orthorhombic CsZnMnF₆ (Imma) / DFT (r2SCAN) / largest atomic magnetic moment 3.26 Bohr magnetons / saturation magnetisation μ_0M_s 0.00 T / min(E_non-FM) − E_FM -33 meV per magnetic atom
rhombohedral Co₅Se₄ (R3m) / DFT (r2SCAN) / largest atomic magnetic moment 2.36 Bohr magnetons / abs((N_↑ − N_↓)/(N_↑ + N_↓)) at E_F 26 %
Tl2FePdCl6 (I4/mmm) / r2SCAN+U+rVV10 / largest atomic magnetic moment 3.45 Bohr magnetons / saturation magnetisation μ_0M_s 0.00 T / min(E_non-FM) − E_FM -34 meV per magnetic atom
Ba2Sr2Cu2Fe2O9 (P4/mmm) / DFT (r2SCAN) / largest atomic magnetic moment 3.47 Bohr magnetons / saturation magnetisation μ_0M_s 0.00 T / min(E_non-FM) − E_FM -153 meV per magnetic atom
tetragonal Zr₄NbSiB₂ (I4/mcm) / DFT (r2SCAN) / largest atomic magnetic moment 0.12 Bohr magnetons / saturation magnetisation μ_0M_s 0.08 T / abs((N_↑ − N_↓)/(N_↑ + N_↓)) at E_F 14 % / min(E_non-FM) − E_FM 2 meV per magnetic atom
Cr₂AlB₂ MAB phase / DFT (r2SCAN) / largest atomic magnetic moment 0.76 Bohr magnetons / saturation magnetisation μ_0M_s 0.00 T / abs((N_↑ − N_↓)/(N_↑ + N_↓)) at E_F 0.0 % / min(E_non-FM) − E_FM -5 meV per magnetic atom
monoclinic MnTiF₅ (C2/c) / r2SCAN+U / largest atomic magnetic moment 4.18 Bohr magnetons / saturation magnetisation μ_0M_s 0.00 T / min(E_non-FM) − E_FM -7 meV per magnetic atom
zircon-type europium phosphate / DFT (r2SCAN) / largest atomic magnetic moment 5.97 Bohr magnetons